First-principles data

Q: What does RPBE on rescaled r2SCAN geometries give for a free-standing 0.71 nm thick (0001) film of WC in P-6m2 (5 atomic layers, both faces W-terminated, with 6.8 N atoms/nm² adsorbed in an ordered layer on the top face, 300 K, current along [1-100]) (remark: not checked against measurements)?
A: The ballistic conductance per width (Fermi level shifted by -0.2 eV) is 6.46 G₀/nm, the ballistic conductance per width (Fermi level shifted by -0.1 eV) is 6.68 G₀/nm, the ballistic conductance per width (Fermi level shifted by +0.1 eV) is 5.10 G₀/nm and the ballistic conductance per width (Fermi level shifted by +0.2 eV) is 3.78 G₀/nm.